Calculated properties

[rev-vdW-DF2//r2SCAN+rVV10] amorphous HfO2 with 6.7 OH per nm², reaction O-H* + Mo(cht)(CO)3 → O-Mo(CO)3(cht·H)* (Mo(cht)(CO)3 = tricarbonyl(cycloheptatriene)molybdenum), 1.19 nm² cell (remark: not checked against measurements; one patch of a glass that a learned potential made): reaction energy with the products still adsorbed and the surface annealed, referenced to the separated reactants = -0.37 eV